Q: What does r2SCAN on HSE06 geometries give for S at a substitutional site in Si (+1 charge state, S = 1/2, nearly tetrahedral (Td) symmetry)?
A: The total sulfur spin population is 0.04 electrons and the total silicon spin population is 0.96 electrons.